Computed values

- 4H-silicon carbide, H$_\text{i}$-N$_\text{C}$ complex, polytype: 4H, site: C (k), charge: +1, electron spin: 1/2, symmetry: ~Cs: DD-PBE0 on HSE06 geometries (remark: this charge is never the stable one) spin population summed over all C atoms 0.36 electrons, spin population summed over all H atoms 0.44 electrons, spin population summed over all N atoms 0.02 electrons, spin population summed over all Si atoms 0.18 electrons